Calculated properties

a-InGaZnO (In:Ga:Zn = 2:2:1), Zn atom (neighbours O at 1.92, 1.93 and 2.05 Å; H at 1.64 Å; nearest metal In at 3.03 Å; 1.64 Å from the defect) at interstitial H (charge -1; as H on metal; nearest metals Zn at 1.6 Å, In at 1.9 Å, In at 3.0 Å, Zn at 3.3 Å and Zn at 3.3 Å) by DFT (r2SCAN) (remark: not checked against measurements; a learned potential made the glass; usually not the lowest form at this charge; includes a lasting rearrangement of the glass; without the cell's charged background, about 0.2 eV higher per unit of positive charge; with the core hole its sign may differ) → initial-state contribution to the Zn 1s binding energy shift from the average over Zn atoms in the defect-free film 0.23 eV, change in the atom's initial-state Zn 1s binding energy on introducing the defect 0.61 eV
amorphous SiO2 with 4.1 OH per 100 Å² of surface, reaction [C8H10O2Si]H* + RuO4 → [C8H10O2Si]ORuO2(OH)* at a full inhibitor layer of trimethoxy(phenyl)silane (bound by SiPh(OMe)3 + H* → SiC8H11O2* + CH4O; 2.1 per nm²), less one molecule per cell,, simulation cell cross-section 1.45 nm² by HSE06-D3(BJ)//r2SCAN+rVV10 (remark: not checked against measurements; one patch of a glass that a learned potential made; the reference layer relaxed to a lower form; the slab has a lower form) → ΔEr for forming the adsorbed products from the non-interacting reactants -2.37 eV
an N dangling bond (backed by three Ga) with O in place of the N near the interface of Al2SiO5 on GaN(0001), 1.2 Å into the GaN from interface 2, the N face, (000-1), of GaN against Al2SiO5 by TASK (remark: one site in one model; shallow levels aren't counted) → stable charge state at the VBM of GaN 1 e, stable charge state at the CBM of GaN 0.00 e
HCHO adsorbed on the Ru(0001) surface by rev-vdW-DF2 (remark: this method missed its lab check on binding energies) → harmonic Gibbs free energy of adsorption at 10 Pa and 200 °C -0.10 eV, harmonic Gibbs free energy of adsorption at 10 Pa and 300 °C 0.16 eV, harmonic Gibbs free energy of adsorption at 10 Pa and 400 °C 0.42 eV